Simulation summary

Formula; Case; Functional; Remark; Result
SiFCH₃(ads) → CH₃(ads) + SiF(ads) on CoSi₂(111) with Si termination; -; r2SCAN+rVV10//rev-vdW-DF2; the same calculation in rev-vdW-DF2 missed its lab check; forward activation barrier from the adsorbed reactant 1.39 eV
*NH₂NH → *NHNH + *H over Ru(10-15); -; r2SCAN+rVV10//rev-vdW-DF2; the same calculation in rev-vdW-DF2 missed its lab check; forward activation barrier from the adsorbed reactant 0.81 eV
splitting of Mo(CO)₃* into co-products Mo(CO)₂* and CO* on the (111) face of molybdenum; -; optB88-vdW//rev-vdW-DF2; the same calculation in rev-vdW-DF2 missed its lab check; forward activation barrier from the adsorbed reactant 0.32 eV
the reaction CF3CO* → CF3* + CO* on Rh(111) precovered with 4.0 CO per nm²; 1.01 nm² cell; rev-vdW-DF2; this method missed its lab check on clean surfaces' barriers; "forward activation barrier from the adsorbed reactant 1.40 eV; reverse Ea relative to isolated adsorbed products 2.12 eV; change in apparent activation energy relative to the clean surface, both measured from the gas phase 0.09 eV"
Mo(CO)₃(ads) → Mo(CO)₂(ads) + CO(ads) on Si-terminated t-MoSi₂(112); -; r2SCAN+rVV10//rev-vdW-DF2; the same calculation in rev-vdW-DF2 missed its lab check; forward activation barrier from the adsorbed reactant 0.80 eV
elementary step *CH₂ → *CH + *H on the Si/Ti-terminated (131) facet of TiSi₂ (C54 structure, a < b < c); -; optB88-vdW//rev-vdW-DF2; the same calculation in rev-vdW-DF2 missed its lab check; forward activation barrier from the adsorbed reactant 0.83 eV
the reaction (CH3)3CNH* → (CH3)3CN* + H* on Si-terminated Mo3Si(110); -; r2SCAN+rVV10//rev-vdW-DF2; the same calculation in rev-vdW-DF2 missed its lab check; forward activation barrier from the adsorbed reactant 1.26 eV
carbon-depositing step CCHCHCCCHC* → CHCHCCCHC* + C* on the (211) face of iridium; -; optB88-vdW//rev-vdW-DF2; the same calculation in rev-vdW-DF2 missed its lab check; forward activation barrier from the adsorbed reactant 1.21 eV
the reaction Ti(N(CH3)2)3* → Ti(N(CH3)2)2* + N(CH3)2* on N/Ti-terminated TiN(100); -; RPBE//rev-vdW-DF2; -; forward activation barrier from the adsorbed reactant 1.46 eV
reaction Mo(N(CH3)2)2(NH3)* → Mo(N(CH3)2)2* + NH3* on Mo/N-terminated β-Mo2N(001); -; rev-vdW-DF2; this method missed its lab check; forward activation barrier from the adsorbed reactant 1.14 eV
elementary step Ni(CH₂CHCH₂)* → Ni(CH₂CHCH)* + H* on the Ni-terminated (100) surface of δ-Ni₂Si (axes b < a < c); -; RPBE//rev-vdW-DF2; -; forward activation barrier from the adsorbed reactant 0.86 eV
reaction AlH3(N(CH3)3)* → AlH3* + N(CH3)3* on Al/Ni-terminated NiAl(110) precovered with 1.8 (Cp) per nm²; slab cell with a surface area of 1.64 nm²; r2SCAN+rVV10//rev-vdW-DF2; "the same calculation in rev-vdW-DF2 missed its lab check on clean surfaces' barriers; only an estimate, as no saddle converged"; "forward activation barrier from the adsorbed reactant 1.12 eV; Ea,app (from the gas-phase reactant) -1.08 eV"